Simulation summary

We ran r2SCAN on a V_Si⁰ center (site 2 of 3) in a sheet of As1 Si1 (simulation box of 36 atoms) and found that its electron affinity is 4.72 eV.

We ran PET-MAD-S 1.6 (machine-learned potential) on an In_Mo center in Al5 Mo1 in R-3c (on 1 of 8 sublattice sites) and found that its substitution energy is 3.37 eV.

We ran r2SCAN on Ge1 Si1 Ti1 in Pm and found that its volume is 15.1 Å³ per atom.

We ran HSE06 on a Nb_W center in Mo3 Ta1 W1 in I4mm (on 1 of 5 sublattice sites) and found that its substitution energy is -0.34 eV.

We ran PBEsol on Mo substituting for Al in Sr2AlNbO6 in Fm-3m (1 in 4) and found that its substitution energy is 4.27 eV.

When a S_O center in F5 Fr2 O1 V1 in I4mm (on 1 of 4 sublattice sites) is calculated with HSE06 (remark: doubtful: it includes the strain energy of another functional's geometry), the substitution energy is 2.81 eV.

We ran HISS on Sc8C3Se4O in R-3m and found that its density of states within about 0.4 eV of the Fermi level is 0.235 states/eV per atom.

When a Tc_Re center in Ag1 F6 Re1 in R-3 (on 1 of 4 sublattice sites) is calculated with r2SCAN, the lattice constant a is 5.218 Å, the lattice constant c is 15.37 Å, the mean distance from the doped site to its 6 nearest neighbours is 1.931 Å and the change in volume per atom is -0.066 %.

When Cd2Hg2SSe3 in Amm2 is calculated with Stillinger-Weber (force field), the bulk modulus is 55 GPa.

We ran LDA on a sheet of Au1 F2 in Cmce (1L) and found that its density of states within about 0.2 eV of the Fermi level is 0.628 states/eV per atom.

We ran TM on a Br2 Cl4 Cs2 Zr1(100) slab in C2/m (12.8 Å thin film) (remark: doubtful: it includes the strain energy of another functional's geometry) and found that its surface energy is 0.13 J/m².

When Au1 Ba2 Si1 in R3m is calculated with PET-MAD-S 1.6 (machine-learned potential), the bulk modulus is 18 GPa.

When In1 Ir1 Y2 in P4/mmm is calculated with SevenNet-0 (machine-learned potential) (remark: doubtful: it relaxed to a cell whose proportions differ from the given one's by over 8%; without LO-TO splitting), the highest zone-center phonon is 146 cm⁻¹.

We ran PBEsol on Bi2 Mg2 Na1 Rb1 in P4mm and found that its calculated gap between filled and empty levels is 0.172 eV.

We ran r2SCAN on a V_Al⁰ center (next to 4 As) in Al6 As5 Sb1 in C222 (24-site supercell, all Δμ = 0 relative to the elemental phases) and found that its formation energy is 4.24 eV.

We ran HSE06 on P1 Pt3 Se4 Y8 in R-3m and found that its density of states within about 0.4 eV of the Fermi level is 0.537 states/eV per atom.

We ran HSE06 on an As_In⁰ center (site 1 of 3) in Al3 As1 In3 P5 in P1 (simulation box of 24 atoms) and found that its calculated widest gap near the Fermi level is 0.496 eV and its calculated gap between filled and empty levels is 0.496 eV.

We ran PBEsol on a V_Al⁰ center (site 1 of 4) in Al4 As7 Ga3 in Cm (28-site supercell, all Δμ = 0 relative to the elemental phases) (remark: doubtful) and found that its formation energy is 3.75 eV.

When Se8 Zr5 in R-3m is calculated with PBEsol, the density of states within about 0.4 eV of the Fermi level is 0.416 states/eV per atom.

When Cu1 Ga1 O6 Si1 Sn1 in R3 is calculated with HSE06, the calculated band gap is 1.53 eV.

When an In_Al center in a sheet of Al1 As1 S1 Si1 (on 1 of 12 sublattice sites) is calculated with HSE12s, the calculated widest gap near the Fermi level is 2.521 eV and the calculated gap between filled and empty levels is 2.521 eV.

When Ca1 Cl2 Cs2 I2 in I4/mmm is calculated with HSE06, the calculated band gap is 4.98 eV.

We ran Stillinger-Weber (force field) on a Cd4 Hg1 Te5(100) slab in I-4m2 (9.2 Å thin film) and found that its surface energy is 0.56 J/m².

When a V_Pd⁰ center (next to 6 In and 6 Pd) in In1 Pd2 in C2/m (simulation box of 36 atoms) is calculated with r2SCAN, the mean outward shift of the defect site's first shell of neighbours is -0.026 Å and the largest shift of a host atom is 0.048 Å.